First-principles data

AlAs(001)/ScGa interface; r2SCAN meta-GGA; interface energy: -0.53 J/m²
GaN(0001)/ScPd2Ga interface; r2SCAN meta-GGA; interface energy: 1.50 J/m²
ZnO(000-1)/LaCu2 interface; r2SCAN meta-GGA; interface energy: -3.67 J/m²
SiGe(100)/Rh2Si interface; r2SCAN meta-GGA; interface energy: 0.49 J/m²